Relaxed structures from a DFT study of Co substituting for Al at the coincidence interface of NiAl(110) with Ta-terminated WC-type TaN(0001)

They can include metastable forms and reference structures, such as a clean host or a free molecule. Learned potentials proposed many of the starting structures, and made any amorphous part.

A periodic cell (Al77CoN60Ni78Ta80, net moment 2.4 μB), relaxed in r2SCAN with the first 66 atoms held:
296
Lattice="-8.5906 8.0993 0 -5.7271 -12.149 0 -0.0582 0.4346 23.472" pbc="T T T"
Ni -6.718 -8.091 0.208
Ni -8.602 -3.862 0.227
Ni -9.191 -7.837 0.317
Ni -6.102 -4.305 0.259
Ni -3.56 -4.176 0.258
Ni -12.082 -3.805 0.308
Ni -11.728 -0.152 0.332
Ni -0.564 -0.095 0.284
Ni -8.913 0.208 0.302
Ni -9.167 4.173 0.252
Ni -5.968 4.305 0.345
Al -4.942 -9.923 0.364
Al -4.818 -6.424 0.356
Al -10.448 -5.653 0.384
Al -2.179 -2.166 0.442
Al -10.343 -2.115 0.378
Al -7.555 -1.764 0.414
Al -1.997 1.885 0.4
Al -10.459 2.085 0.374
Al -7.443 2.376 0.408
Al -7.668 6.096 0.378
Al -4.993 -2.033 0.492
Ni -3.462 -0.178 0.512
Ni -6.156 0.343 0.475
Al -4.598 2.141 0.517
Al -7.687 -6.005 0.758
N -4.347 -6.405 20.047
N -5.057 -9.253 20.054
N -7.192 -7.238 20.104
N -9.377 -5.212 20.108
N -6.496 -4.389 20.088
N -3.619 -3.574 20.053
N -11.529 -3.186 20.069
N -8.662 -2.391 20.101
N -5.774 -1.571 20.094
N -2.891 -0.736 20.09
N -10.801 -0.348 20.075
N -7.946 0.446 20.101
N -5.075 1.257 20.11
N -2.199 2.089 20.079
N -10.095 2.502 20.054
N -7.24 3.281 20.074
N -4.354 4.089 20.077
N -9.35 5.323 20.077
N -6.504 6.116 20.08
N -8.64 8.171 20.066
Ta -6.258 -10.439 21.516
Ta -8.389 -8.433 21.543
Ta -5.473 -7.631 21.539
Ta -10.57 -6.49 21.504
Ta -4.807 -4.744 21.475
Ta -12.706 -4.4 21.525
Ta -6.971 -2.798 21.55
Ta -4.045 -1.955 21.532
Ta -12.017 -1.556 21.528
Ta -1.183 -1.141 21.531
Ta -9.159 -0.771 21.541
Ta -11.3 1.288 21.519
Ta -8.502 2.066 21.524
Ta -5.632 2.887 21.543
Ta -10.563 4.123 21.522
Ta -7.689 4.861 21.549
Ta -7.681 -5.612 21.599
Ta -9.924 -3.611 21.555
Ta -6.274 0.002 21.598
Ta -3.388 0.92 21.597
Ni -11.926 -1.972 2.344
Ni -6.301 -10.106 2.409
Al -4.813 -8.114 2.397
Ni -3.377 -6.1 2.35
Ni -11.883 -5.938 2.378
Al -13.407 -3.988 2.358
Al -4.805 -4.047 2.417
Al -1.965 -4.037 2.378
Al -10.441 -3.921 2.403
Ni -8.961 -1.925 2.433
Al -1.956 -0.007 2.43
Al -10.432 0.056 2.376
Ni -9.017 2.125 2.379
Al -7.604 4.182 2.381
Ni -9.122 6.117 2.384
Al -7.696 -8.066 2.475
Ni -6.162 -6.067 2.541
Al -7.58 -3.964 2.473
Ni -3.458 -2.005 2.515
Ni -6.221 -1.927 2.546
Al -7.603 0.135 2.454
Al -4.803 0.074 2.521
Ni -6.15 2.147 2.495
Ni -3.337 2.059 2.527
Al -4.755 4.156 2.457
Ni -9.129 -5.986 2.583
Ni -11.937 -3.952 4.379
Ni -3.361 -3.963 4.433
Al -13.371 -1.958 4.395
Al -10.48 -1.955 4.415
Ni -11.904 0.05 4.392
Ni -0.491 0.05 4.416
Al -10.493 2.096 4.401
Ni -9.065 4.13 4.383
Al -7.631 6.148 4.409
Al -7.644 -10.062 4.488
Ni -9.096 -8.019 4.522
Ni -6.218 -8.031 4.459
Al -10.534 -5.99 4.521
Al -7.645 -6.01 4.526
Al -4.742 -6.024 4.472
Ni -9.054 -3.988 4.481
Ni -6.205 -4.014 4.505
Al -7.637 -1.958 4.527
Al -4.808 -1.957 4.548
Al -1.918 -1.97 4.454
Ni -3.361 0.049 4.516
Ni -9.048 0.078 4.463
Ni -6.22 0.089 4.543
Al -7.637 2.114 4.476
Al -4.775 2.096 4.536
Ni -6.195 4.113 4.456
Ni -6.191 -10.021 6.443
Al -4.742 -8.015 6.434
Al -13.373 -3.968 6.405
Ni -11.925 -1.957 6.421
Al -10.501 0.077 6.443
Al -10.483 4.132 6.438
Al -7.634 -8.009 6.517
Ni -11.959 -5.98 6.505
Ni -6.192 -6.008 6.52
Ni -3.323 -5.964 6.451
Al -10.512 -3.989 6.473
Al -4.79 -3.956 6.492
Ni -9.092 -1.966 6.508
Ni -3.317 -1.946 6.518
Al -7.66 0.065 6.546
Al -1.901 0.081 6.464
Ni -9.083 2.099 6.479
Ni -3.331 2.111 6.527
Al -7.614 4.11 6.453
Ni -9.044 6.142 6.459
Ni -9.085 -6.008 6.575
Al -7.643 -3.977 6.553
Ni -6.234 -1.939 6.584
Al -4.77 0.075 6.564
Ni -6.21 2.068 6.559
Al -4.795 4.118 6.557
Ni -12.02 -4 8.424
Ni -3.379 -3.931 8.418
Al -13.358 -1.928 8.446
Ni -11.897 0.067 8.441
Ni -0.481 0.102 8.407
Ni -8.99 4.097 8.397
Al -7.583 -9.973 8.527
Ni -6.12 -7.955 8.476
Al -4.74 -5.947 8.501
Al -10.529 -2.014 8.505
Al -1.841 -1.951 8.529
Ni -9.17 0.043 8.532
Ni -3.227 0.108 8.536
Al -10.537 2.129 8.501
Al -7.645 6.105 8.531
Ni -9.034 -7.995 8.582
Al -10.566 -6.061 8.567
Al -7.609 -5.94 8.58
Ni -9.13 -4.007 8.563
Ni -6.154 -3.904 8.604
Al -7.692 -1.958 8.593
Al -4.726 -1.877 8.561
Ni -6.228 0.066 8.61
Al -7.69 2.023 8.555
Al -4.716 2.082 8.587
Ni -6.255 4.021 8.605
Co -10.475 4.17 10.287
Al -13.563 -3.997 10.43
Ni -6.1 -9.747 10.5
Al -4.571 -7.935 10.471
Al -10.759 -4.206 10.495
Ni -11.985 -2.203 10.454
Al -1.819 0.302 10.543
Al -7.443 -7.749 10.552
Ni -5.967 -5.809 10.605
Ni -3.436 -5.768 10.601
Al -7.67 -4.026 10.577
Al -4.649 -3.617 10.565
Ni -6.345 -1.789 10.642
Al -10.58 -0.134 10.551
Al -4.647 -0.057 10.572
Al -7.814 0.188 10.585
Ni -6.044 1.903 10.61
Al -7.726 3.743 10.582
Al -4.751 4.119 10.581
Ni -9.174 -5.962 10.7
Ni -9.157 -2.118 10.667
Ni -2.885 -1.775 10.744
Ni -3.187 2.26 10.657
Ni -8.948 5.931 10.709
Ni -6.423 5.96 10.701
Ni -9.591 2.023 10.753
Ta -6.286 -10.524 12.837
Ta -11.996 -1.506 12.829
Ta -10.572 4.098 12.794
Ta -8.501 -8.459 12.907
Ta -5.641 -7.648 12.893
Ta -10.559 -6.407 12.899
Ta -7.684 -5.666 12.883
Ta -4.848 -4.874 12.916
Ta -12.639 -4.395 12.881
Ta -9.777 -3.563 12.892
Ta -6.982 -2.775 12.9
Ta -4.188 -1.997 12.872
Ta -1.252 -1.179 12.883
Ta -9.12 -0.719 12.906
Ta -6.279 0.063 12.898
Ta -3.423 0.848 12.889
Ta -11.27 1.28 12.868
Ta -8.336 2.092 12.875
Ta -5.569 2.907 12.907
Ta -7.676 4.97 12.946
N -5.082 -9.271 14.323
N -9.349 -5.206 14.348
N -3.649 -3.593 14.322
N -11.487 -3.165 14.329
N -2.935 -0.771 14.332
N -10.795 -0.341 14.338
N -2.225 2.067 14.336
N -10.063 2.487 14.312
N -9.369 5.323 14.335
N -8.643 8.147 14.33
N -7.242 -7.247 14.363
N -4.361 -6.44 14.35
N -6.507 -4.412 14.351
N -8.643 -2.358 14.357
N -5.8 -1.567 14.358
N -7.918 0.467 14.366
N -5.07 1.272 14.354
N -7.21 3.313 14.377
N -4.368 4.12 14.374
N -6.485 6.142 14.365
Ta -11.99 -1.561 15.748
Ta -10.56 4.106 15.739
Ta -6.264 -10.478 15.751
Ta -8.416 -8.454 15.779
Ta -5.551 -7.647 15.763
Ta -10.556 -6.415 15.783
Ta -7.698 -5.614 15.779
Ta -4.833 -4.807 15.766
Ta -12.702 -4.388 15.761
Ta -9.839 -3.581 15.771
Ta -6.979 -2.78 15.78
Ta -4.118 -1.972 15.763
Ta -1.255 -1.159 15.76
Ta -9.125 -0.747 15.777
Ta -6.262 0.058 15.783
Ta -3.402 0.861 15.773
Ta -11.273 1.273 15.755
Ta -8.41 2.088 15.77
Ta -5.548 2.894 15.785
Ta -7.696 4.922 15.783
N -5.068 -9.26 17.198
N -7.219 -7.233 17.22
N -4.354 -6.427 17.2
N -9.36 -5.207 17.224
N -6.507 -4.402 17.219
N -3.634 -3.585 17.199
N -11.51 -3.18 17.206
N -8.648 -2.373 17.222
N -5.784 -1.564 17.222
N -2.921 -0.752 17.213
N -10.797 -0.348 17.205
N -7.931 0.459 17.222
N -5.068 1.266 17.228
N -2.206 2.077 17.213
N -10.081 2.489 17.196
N -7.218 3.293 17.222
N -4.355 4.1 17.224
N -9.368 5.323 17.204
N -6.5 6.135 17.216
N -8.646 8.158 17.2
Ta -6.26 -10.467 18.643
Ta -5.545 -7.631 18.648
Ta -4.83 -4.797 18.637
Ta -12.705 -4.398 18.647
Ta -11.989 -1.561 18.643
Ta -11.274 1.276 18.64
Ta -10.556 4.115 18.635
Ta -8.409 -8.448 18.663
Ta -10.557 -6.428 18.659
Ta -7.694 -5.614 18.682
Ta -9.843 -3.591 18.664
Ta -6.982 -2.778 18.668
Ta -4.11 -1.959 18.656
Ta -1.247 -1.151 18.652
Ta -9.128 -0.758 18.663
Ta -6.261 0.051 18.679
Ta -3.397 0.868 18.673
Ta -8.414 2.076 18.655
Ta -5.549 2.88 18.669
Ta -7.696 4.915 18.657

A slab (Al77CoN60Ni78Ta80, net moment 8.2 μB), relaxed in r2SCAN with the first 66 atoms held:
296
Lattice="-8.5906 8.0993 0 -5.7271 -12.149 0 0 0 34.22" pbc="T T F"
N -5.776 -12.077 13.678
N -7.926 -10.06 13.691
N -5.057 -9.253 13.666
N -7.192 -7.238 13.715
N -4.347 -6.405 13.658
N -9.377 -5.212 13.719
N -6.496 -4.389 13.7
N -3.619 -3.574 13.664
N -11.529 -3.186 13.681
N -8.662 -2.391 13.712
N -5.774 -1.571 13.706
N -2.891 -0.736 13.701
N -10.801 -0.348 13.687
N -7.946 0.446 13.712
N -5.075 1.257 13.721
N -10.095 2.502 13.665
N -7.24 3.281 13.685
N -4.354 4.089 13.689
N -9.35 5.323 13.689
N -6.504 6.116 13.692
Ta -6.258 -10.439 15.127
Ta -10.57 -6.49 15.116
Ta -4.807 -4.744 15.087
Ta -12.706 -4.4 15.136
Ta -1.972 -3.976 15.134
Ta -4.045 -1.955 15.143
Ta -12.017 -1.556 15.139
Ta -1.183 -1.141 15.142
Ta -11.3 1.288 15.13
Ta -8.502 2.066 15.136
Ta -8.389 -8.433 15.154
Ta -5.473 -7.631 15.151
Ta -7.681 -5.612 15.211
Ta -9.924 -3.611 15.167
Ta -6.971 -2.798 15.161
Ta -9.159 -0.771 15.153
Ta -6.274 0.002 15.209
Ta -3.388 0.92 15.209
Ta -5.632 2.887 15.154
Ta -7.689 4.861 15.161
Ni -6.776 -7.657 17.292
Ni -6.16 -3.87 17.343
Ni -3.618 -3.742 17.341
Ni -8.66 -3.427 17.311
Ni -9.226 4.608 17.335
Al -5 -9.488 17.447
Ni -9.249 -7.402 17.401
Al -4.876 -5.99 17.439
Ni -12.14 -3.371 17.392
Ni -11.786 0.283 17.415
Ni -0.622 0.339 17.368
Ni -8.971 0.642 17.386
Ni -6.026 4.74 17.429
Al -7.783 -9.829 17.483
Al -10.506 -5.218 17.467
Al -10.401 -1.681 17.462
Al -2.237 -1.731 17.526
Al -7.613 -1.33 17.498
Al -10.517 2.52 17.458
Al -7.501 2.811 17.491
Al -7.726 6.531 17.461
Al -5.051 -1.598 17.575
Ni -3.52 0.257 17.595
Ni -6.215 0.777 17.558
Al -4.656 2.576 17.6
Al -7.745 -5.571 17.841
Ta -6.258 -10.475 6.503
Ta -8.406 -8.45 6.508
Ta -5.543 -7.64 6.502
Ta -10.552 -6.427 6.508
Ta -7.691 -5.615 6.509
Ta -4.827 -4.804 6.502
Ta -12.7 -4.401 6.503
Ta -1.962 -3.995 6.5
Ta -9.836 -3.592 6.508
Ta -6.974 -2.78 6.509
Ta -4.111 -1.969 6.506
Ta -11.984 -1.566 6.502
Ta -1.247 -1.16 6.503
Ta -9.12 -0.757 6.507
Ta -6.257 0.054 6.511
Ta -3.395 0.864 6.509
Ta -11.268 1.269 6.5
Ta -8.404 2.077 6.505
Ta -5.541 2.887 6.509
Ta -7.688 4.913 6.504
N -5.781 -12.094 7.971
N -7.931 -10.069 7.976
N -5.066 -9.259 7.97
N -7.215 -7.234 7.976
N -4.35 -6.424 7.968
N -12.223 -6.021 7.973
N -9.361 -5.211 7.978
N -6.5 -4.399 7.976
N -3.634 -3.587 7.97
N -11.507 -3.186 7.973
N -8.645 -2.376 7.978
N -5.783 -1.565 7.979
N -2.918 -0.753 7.975
N -10.791 -0.351 7.971
N -7.928 0.458 7.977
N -5.066 1.268 7.98
N -10.076 2.485 7.969
N -7.212 3.293 7.975
N -4.35 4.103 7.978
N -9.36 5.32 7.97
Ta -6.262 -10.47 9.376
Ta -8.41 -8.447 9.384
Ta -5.546 -7.635 9.376
Ta -10.557 -6.424 9.383
Ta -7.695 -5.612 9.387
Ta -4.831 -4.8 9.374
Ta -12.704 -4.398 9.377
Ta -1.965 -3.99 9.373
Ta -9.841 -3.589 9.384
Ta -6.978 -2.778 9.386
Ta -4.114 -1.965 9.381
Ta -11.988 -1.563 9.376
Ta -1.25 -1.155 9.378
Ta -9.125 -0.754 9.383
Ta -6.262 0.056 9.39
Ta -3.398 0.868 9.387
Ta -11.272 1.273 9.372
Ta -8.409 2.08 9.379
Ta -5.546 2.889 9.386
Ta -7.693 4.916 9.378
N -5.781 -12.09 10.821
N -7.933 -10.067 10.83
N -5.067 -9.255 10.82
N -7.217 -7.228 10.834
N -4.351 -6.42 10.815
N -9.36 -5.211 10.836
N -6.505 -4.399 10.831
N -3.634 -3.581 10.819
N -11.509 -3.185 10.825
N -8.648 -2.376 10.834
N -5.784 -1.563 10.836
N -2.918 -0.748 10.831
N -10.793 -0.349 10.823
N -7.93 0.457 10.834
N -5.067 1.267 10.839
N -10.078 2.487 10.818
N -7.216 3.291 10.829
N -4.353 4.099 10.832
N -9.36 5.325 10.822
N -6.499 6.127 10.825
Ta -4.83 -4.795 12.249
Ta -6.259 -10.466 12.259
Ta -8.408 -8.447 12.274
Ta -5.544 -7.629 12.261
Ta -10.557 -6.429 12.268
Ta -7.694 -5.613 12.292
Ta -12.704 -4.401 12.261
Ta -1.963 -3.984 12.253
Ta -9.843 -3.593 12.277
Ta -6.981 -2.778 12.279
Ta -4.11 -1.957 12.27
Ta -11.988 -1.561 12.26
Ta -1.246 -1.15 12.267
Ta -9.127 -0.759 12.274
Ta -6.261 0.051 12.289
Ta -3.397 0.869 12.286
Ta -11.273 1.277 12.254
Ta -8.413 2.075 12.266
Ta -5.548 2.88 12.277
Ta -7.694 4.914 12.266
Ni -3.434 -5.671 19.428
Al -13.469 -3.559 19.446
Ni -11.996 -1.538 19.423
Ni -6.353 -9.676 19.49
Al -4.871 -7.682 19.481
Al -10.543 -7.568 19.538
Ni -11.953 -5.514 19.453
Al -4.856 -3.612 19.5
Al -2.027 -3.606 19.462
Al -10.519 -3.49 19.487
Ni -9.028 -1.5 19.51
Al -2.008 0.426 19.517
Al -10.5 0.481 19.458
Al -7.669 0.562 19.532
Ni -9.088 2.552 19.455
Al -7.677 4.611 19.462
Ni -9.186 6.549 19.461
Al -7.748 -7.633 19.557
Ni -6.205 -5.629 19.613
Al -7.641 -3.534 19.557
Ni -3.508 -1.571 19.588
Ni -6.282 -1.5 19.618
Al -4.859 0.506 19.599
Ni -3.383 2.485 19.603
Ni -6.215 2.579 19.572
Ni -9.199 -5.554 19.652
Al -4.841 -9.631 21.499
Ni -6.26 -7.593 21.54
Ni -9.138 -3.572 21.548
Ni -12.019 -3.537 21.473
Ni -3.411 -3.528 21.525
Al -10.562 -1.536 21.503
Al -1.974 -1.537 21.544
Ni -11.975 0.471 21.477
Ni -9.137 0.495 21.533
Ni -0.542 0.487 21.515
Al -10.566 2.519 21.493
Al -7.718 2.533 21.543
Ni -9.141 4.547 21.466
Ni -6.279 4.527 21.527
Al -7.708 6.571 21.497
Al -7.69 -9.629 21.577
Ni -9.144 -7.583 21.587
Al -10.613 -5.568 21.583
Al -7.692 -5.579 21.582
Al -4.792 -5.59 21.561
Ni -6.246 -3.572 21.58
Al -7.707 -1.532 21.591
Al -4.854 -1.525 21.607
Ni -6.282 0.516 21.605
Ni -3.403 0.486 21.594
Al -4.829 2.522 21.596
Al -4.816 -7.595 23.544
Al -13.423 -3.552 23.538
Al -10.591 -3.562 23.547
Al -1.959 -3.55 23.539
Al -10.579 0.496 23.542
Al -7.721 4.537 23.542
Ni -6.242 -9.615 23.571
Al -7.686 -7.597 23.576
Ni -12.031 -5.594 23.578
Ni -9.146 -5.585 23.599
Ni -6.243 -5.563 23.594
Ni -3.387 -5.56 23.569
Al -7.713 -3.559 23.576
Al -4.817 -3.53 23.592
Ni -11.999 -1.528 23.554
Ni -9.166 -1.54 23.576
Ni -6.284 -1.537 23.608
Ni -3.375 -1.512 23.594
Al -7.728 0.489 23.581
Al -4.837 0.484 23.611
Al -1.95 0.511 23.571
Ni -9.154 2.51 23.569
Ni -6.291 2.505 23.59
Ni -3.4 2.532 23.597
Al -4.86 4.541 23.579
Ni -9.119 6.579 23.565
Ni -6.249 -11.646 25.576
Al -7.691 -9.627 25.598
Al -4.83 -9.622 25.591
Ni -9.13 -7.596 25.573
Ni -6.249 -7.594 25.567
Al -10.586 -5.588 25.598
Al -7.692 -5.566 25.603
Al -4.819 -5.571 25.597
Ni -12.01 -3.555 25.567
Ni -9.16 -3.563 25.567
Ni -6.263 -3.539 25.581
Ni -3.384 -3.528 25.581
Al -10.581 -1.535 25.593
Al -7.724 -1.536 25.591
Co -4.83 -1.521 25.59
Al -1.954 -1.522 25.589
Ni -11.993 0.496 25.569
Ni -9.163 0.492 25.578
Ni -6.286 0.482 25.589
Ni -3.386 0.492 25.586
Al -10.572 2.532 25.596
Al -7.715 2.506 25.6
Al -4.841 2.521 25.604
Ni -9.132 4.543 25.567
Ni -6.294 4.532 25.573
Al -7.707 6.566 25.599
Ni -6.259 -9.623 27.511
Ni -12.006 -5.585 27.518
Ni -9.143 -5.582 27.504
Ni -6.256 -5.571 27.508
Ni -3.402 -5.571 27.519
Ni -12.002 -1.529 27.515
Ni -9.149 -1.532 27.51
Ni -6.286 -1.529 27.472
Ni -3.383 -1.522 27.478
Ni -9.144 2.516 27.517
Ni -6.279 2.515 27.512
Ni -3.399 2.524 27.509
Ni -9.127 6.574 27.52
Al -7.694 -7.598 27.684
Al -4.834 -7.594 27.697
Al -13.423 -3.553 27.698
Al -10.575 -3.559 27.692
Al -7.711 -3.553 27.688
Al -4.832 -3.543 27.666
Al -1.968 -3.548 27.703
Al -10.577 0.495 27.698
Al -7.713 0.489 27.7
Al -4.836 0.495 27.665
Al -1.964 0.503 27.699
Al -7.707 4.54 27.696
Al -4.843 4.538 27.688

A slab (Al77CoN60Ni78Ta80, net moment 8.1 μB), relaxed in r2SCAN with the first 66 atoms held:
296
Lattice="-8.5906 8.0993 0 -5.7271 -12.149 0 0 0 34.22" pbc="T T F"
N -5.776 -12.077 13.678
N -7.926 -10.06 13.691
N -5.057 -9.253 13.666
N -7.192 -7.238 13.715
N -4.347 -6.405 13.658
N -9.377 -5.212 13.719
N -6.496 -4.389 13.7
N -3.619 -3.574 13.664
N -11.529 -3.186 13.681
N -8.662 -2.391 13.712
N -5.774 -1.571 13.706
N -2.891 -0.736 13.701
N -10.801 -0.348 13.687
N -7.946 0.446 13.712
N -5.075 1.257 13.721
N -10.095 2.502 13.665
N -7.24 3.281 13.685
N -4.354 4.089 13.689
N -9.35 5.323 13.689
N -6.504 6.116 13.692
Ta -6.258 -10.439 15.127
Ta -10.57 -6.49 15.116
Ta -4.807 -4.744 15.087
Ta -12.706 -4.4 15.136
Ta -1.972 -3.976 15.134
Ta -4.045 -1.955 15.143
Ta -12.017 -1.556 15.139
Ta -1.183 -1.141 15.142
Ta -11.3 1.288 15.13
Ta -8.502 2.066 15.136
Ta -8.389 -8.433 15.154
Ta -5.473 -7.631 15.151
Ta -7.681 -5.612 15.211
Ta -9.924 -3.611 15.167
Ta -6.971 -2.798 15.161
Ta -9.159 -0.771 15.153
Ta -6.274 0.002 15.209
Ta -3.388 0.92 15.209
Ta -5.632 2.887 15.154
Ta -7.689 4.861 15.161
Ni -6.776 -7.657 17.292
Ni -6.16 -3.87 17.343
Ni -3.618 -3.742 17.341
Ni -8.66 -3.427 17.311
Ni -9.226 4.608 17.335
Al -5 -9.488 17.447
Ni -9.249 -7.402 17.401
Al -4.876 -5.99 17.439
Ni -12.14 -3.371 17.392
Ni -11.786 0.283 17.415
Ni -0.622 0.339 17.368
Ni -8.971 0.642 17.386
Ni -6.026 4.74 17.429
Al -7.783 -9.829 17.483
Al -10.506 -5.218 17.467
Al -10.401 -1.681 17.462
Al -2.237 -1.731 17.526
Al -7.613 -1.33 17.498
Al -10.517 2.52 17.458
Al -7.501 2.811 17.491
Al -7.726 6.531 17.461
Al -5.051 -1.598 17.575
Ni -3.52 0.257 17.595
Ni -6.215 0.777 17.558
Al -4.656 2.576 17.6
Al -7.745 -5.571 17.841
Ta -6.258 -10.475 6.503
Ta -8.406 -8.45 6.508
Ta -5.543 -7.64 6.502
Ta -10.552 -6.427 6.508
Ta -7.69 -5.615 6.509
Ta -4.827 -4.804 6.502
Ta -12.7 -4.401 6.503
Ta -1.962 -3.995 6.5
Ta -9.836 -3.592 6.508
Ta -6.974 -2.78 6.509
Ta -4.111 -1.969 6.506
Ta -11.984 -1.566 6.502
Ta -1.247 -1.16 6.503
Ta -9.12 -0.757 6.507
Ta -6.257 0.053 6.511
Ta -3.395 0.864 6.509
Ta -11.268 1.269 6.5
Ta -8.404 2.077 6.505
Ta -5.541 2.887 6.509
Ta -7.688 4.913 6.504
N -5.781 -12.094 7.971
N -7.931 -10.069 7.976
N -5.066 -9.259 7.97
N -7.215 -7.234 7.976
N -4.35 -6.424 7.968
N -12.223 -6.021 7.973
N -9.361 -5.211 7.978
N -6.5 -4.399 7.976
N -3.634 -3.587 7.97
N -11.507 -3.186 7.973
N -8.645 -2.376 7.978
N -5.783 -1.565 7.979
N -2.918 -0.753 7.975
N -10.791 -0.351 7.971
N -7.928 0.458 7.977
N -5.066 1.268 7.98
N -10.076 2.485 7.969
N -7.212 3.293 7.975
N -4.35 4.103 7.978
N -9.36 5.32 7.97
Ta -6.262 -10.47 9.376
Ta -8.41 -8.447 9.384
Ta -5.546 -7.635 9.376
Ta -10.557 -6.424 9.383
Ta -7.695 -5.612 9.387
Ta -4.831 -4.8 9.374
Ta -12.704 -4.398 9.377
Ta -1.965 -3.99 9.373
Ta -9.841 -3.589 9.384
Ta -6.978 -2.778 9.386
Ta -4.114 -1.965 9.381
Ta -11.988 -1.563 9.376
Ta -1.25 -1.155 9.378
Ta -9.125 -0.754 9.383
Ta -6.262 0.056 9.389
Ta -3.398 0.868 9.387
Ta -11.272 1.273 9.372
Ta -8.409 2.08 9.379
Ta -5.546 2.889 9.386
Ta -7.693 4.916 9.378
N -5.781 -12.09 10.821
N -7.933 -10.067 10.83
N -5.067 -9.255 10.82
N -7.216 -7.228 10.834
N -4.351 -6.42 10.815
N -9.36 -5.211 10.836
N -6.505 -4.399 10.831
N -3.634 -3.581 10.818
N -11.509 -3.185 10.825
N -8.648 -2.376 10.834
N -5.784 -1.563 10.836
N -2.918 -0.748 10.831
N -10.793 -0.349 10.823
N -7.93 0.457 10.834
N -5.067 1.267 10.839
N -10.078 2.487 10.818
N -7.216 3.291 10.829
N -4.353 4.099 10.832
N -9.36 5.325 10.822
N -6.499 6.127 10.825
Ta -4.83 -4.795 12.249
Ta -6.259 -10.466 12.259
Ta -8.408 -8.447 12.274
Ta -5.544 -7.629 12.261
Ta -10.557 -6.429 12.268
Ta -7.693 -5.613 12.292
Ta -12.704 -4.401 12.261
Ta -1.963 -3.984 12.253
Ta -9.843 -3.593 12.277
Ta -6.981 -2.778 12.279
Ta -4.11 -1.957 12.27
Ta -11.988 -1.561 12.26
Ta -1.246 -1.15 12.267
Ta -9.127 -0.759 12.274
Ta -6.261 0.051 12.289
Ta -3.397 0.869 12.286
Ta -11.273 1.277 12.254
Ta -8.413 2.075 12.266
Ta -5.548 2.88 12.277
Ta -7.694 4.914 12.266
Ni -3.435 -5.67 19.427
Al -13.468 -3.558 19.447
Ni -11.996 -1.537 19.422
Ni -6.354 -9.676 19.489
Al -4.871 -7.682 19.481
Al -10.543 -7.566 19.538
Ni -11.953 -5.512 19.452
Al -4.858 -3.611 19.5
Al -2.027 -3.606 19.46
Al -10.519 -3.49 19.489
Ni -9.029 -1.499 19.51
Al -2.007 0.426 19.516
Al -10.5 0.481 19.458
Al -7.668 0.562 19.532
Ni -9.088 2.552 19.454
Al -7.676 4.611 19.461
Ni -9.185 6.549 19.459
Al -7.748 -7.633 19.556
Ni -6.207 -5.628 19.612
Al -7.644 -3.533 19.558
Ni -3.508 -1.57 19.59
Ni -6.282 -1.499 19.622
Al -4.858 0.506 19.601
Ni -3.382 2.486 19.603
Ni -6.213 2.579 19.571
Ni -9.199 -5.553 19.653
Al -4.841 -9.631 21.497
Ni -6.261 -7.59 21.538
Ni -12.019 -3.535 21.474
Ni -3.41 -3.529 21.522
Al -10.563 -1.536 21.505
Al -1.969 -1.538 21.541
Ni -11.976 0.473 21.475
Ni -9.134 0.496 21.534
Ni -0.544 0.487 21.517
Al -10.566 2.519 21.489
Al -7.717 2.532 21.54
Ni -9.141 4.546 21.463
Ni -6.279 4.527 21.526
Al -7.708 6.572 21.496
Al -7.688 -9.628 21.578
Ni -9.144 -7.583 21.586
Al -10.615 -5.567 21.583
Al -7.694 -5.577 21.583
Al -4.793 -5.591 21.559
Ni -9.14 -3.57 21.555
Ni -6.249 -3.572 21.581
Al -7.71 -1.533 21.591
Al -4.854 -1.524 21.612
Ni -6.284 0.517 21.606
Ni -3.396 0.485 21.597
Al -4.827 2.523 21.595
Al -4.817 -7.59 23.541
Al -13.424 -3.553 23.534
Al -1.959 -3.549 23.534
Al -10.578 0.493 23.537
Al -7.721 4.535 23.538
Ni -6.238 -9.613 23.573
Al -7.688 -7.594 23.573
Ni -12.034 -5.597 23.581
Ni -9.152 -5.582 23.597
Ni -6.249 -5.558 23.594
Ni -3.382 -5.561 23.565
Al -10.601 -3.561 23.558
Al -7.716 -3.556 23.584
Al -4.816 -3.543 23.582
Ni -12.005 -1.527 23.557
Ni -9.166 -1.545 23.581
Ni -6.277 -1.536 23.616
Ni -3.378 -1.509 23.6
Al -7.726 0.482 23.583
Al -4.832 0.498 23.604
Al -1.942 0.508 23.583
Ni -9.152 2.506 23.561
Ni -6.295 2.5 23.589
Ni -3.393 2.53 23.598
Al -4.859 4.537 23.576
Ni -9.117 6.578 23.569
Ni -6.233 -11.645 25.59
Al -7.682 -9.613 25.594
Al -4.83 -9.609 25.594
Ni -9.136 -7.601 25.573
Ni -6.249 -7.579 25.558
Al -10.59 -5.592 25.593
Al -7.704 -5.572 25.603
Al -4.818 -5.563 25.596
Ni -12.029 -3.555 25.584
Ni -9.172 -3.565 25.58
Ni -6.264 -3.547 25.58
Ni -3.376 -3.536 25.573
Al -10.585 -1.533 25.589
Al -7.724 -1.539 25.608
Al -4.827 -1.522 25.616
Al -1.95 -1.525 25.599
Ni -11.989 0.506 25.558
Ni -9.163 0.487 25.576
Ni -6.288 0.486 25.586
Ni -3.372 0.5 25.593
Al -10.565 2.524 25.591
Al -7.721 2.508 25.598
Al -4.84 2.512 25.605
Ni -9.138 4.534 25.555
Ni -6.292 4.519 25.563
Al -7.707 6.553 25.603
Ni -6.261 -9.609 27.505
Ni -12.003 -5.599 27.512
Ni -9.154 -5.581 27.503
Ni -6.262 -5.562 27.502
Ni -3.393 -5.566 27.513
Ni -12 -1.516 27.508
Ni -9.161 -1.538 27.512
Ni -6.279 -1.531 27.513
Ni -3.38 -1.519 27.515
Ni -9.147 2.508 27.515
Ni -6.28 2.505 27.507
Ni -3.39 2.52 27.504
Ni -9.127 6.561 27.516
Co -13.425 -3.553 27.644
Al -7.691 -7.595 27.681
Al -4.834 -7.583 27.689
Al -10.613 -3.56 27.706
Al -7.719 -3.554 27.687
Al -4.828 -3.542 27.688
Al -1.958 -3.55 27.697
Al -10.582 0.493 27.698
Al -7.716 0.484 27.696
Al -4.829 0.493 27.69
Al -1.925 0.505 27.709
Al -7.709 4.526 27.691
Al -4.848 4.534 27.684
